compound  case  method  remark  ¹⁷O C_Q [MHz]
a-InGaZnO4 (low density, 4.75 g/cc)  O atom (bonded to 3 In and 1 Ga; 2.63 Å from the defect) at an O vacancy holding one H (charge -1; as H on metal; the missing O was bonded to 3 In; nearest metals In at 2.0 Å, In at 2.2 Å, In at 2.3 Å, Ga at 3.2 Å and Zn at 3.6 Å)  HSE06 on r2SCAN geometries  such values missed their lab check; a learned potential made the glass; it may ionize in a larger cell; metals trap two of the electrons, and in HSE06 such forms are almost never as stable as charge +1  1.02